Task: estimate the hybrid DFT (HSE06) result for the (11-20) face of trigonal LaMnSbO6 (P312) (5.1 Å thick film).
Answer: ionization potential 7.71 eV

Task: estimate the DFT (r2SCAN) result for the (100) face of tetragonal MgB2S4 (I4/m) (13.5 Å thick film).
Answer: ionization potential 6.37 eV

Q: What does r2SCAN+rVV10 give for the (100) face of orthorhombic cadmium metastannate (Pnma) (11.2 Å thick film)?
A: The ionization potential is 6.72 eV.

Task: estimate the DFT (PBEsol) result for the (110) face of tetragonal CsIF (I4/mmm) (6.2 Å thick film).
Answer: ionization potential 5.19 eV

Q: What does DFT (LDA) give for a sheet of Sn3S4Se2 (C2/m) (1 layer)?
A: The ionization potential is 6.33 eV.

Q: What does r2SCAN+rVV10 give for a freestanding sheet of monoclinic CrAlSe3 (P2_1/m) (2L)?
A: The ionization potential is 5.97 eV.

Task: estimate the HSE06+D3(BJ) result for a freestanding sheet of hexagonal AsSeCl (P6_3mc) (2L) (remark: doubtful).
Answer: ionization potential 7.32 eV

Task: estimate the DFT (PBEsol) result for the (100) face of tetragonal K2CdSnS4 (I-4) (18.1 Å thick film).
Answer: ionization potential 5.88 eV

Q: What does HISS give for the (100) face of orthorhombic ferrous sulfate (Pmn2_1) (8.9 Å thick film) (remark: not the ground state)?
A: The ionization potential is 8.20 eV.

Task: estimate the DFT (PBEsol) result for the (11-20) face of rhombohedral In2Ga3PSb4 (R3m) (4.3 Å thick film).
Answer: ionization potential 5.00 eV

Q: What does HSE06+D3(BJ) give for a freestanding sheet of rhombohedral BiSbSeTe2 (R-3m) (3L) (remark: doubtful)?
A: The ionization potential is 5.16 eV.

Task: estimate the DFT (LDA) result for the (100) surface of K3OBr (P4/mbm) (7.3 Å film).
Answer: ionization potential 2.62 eV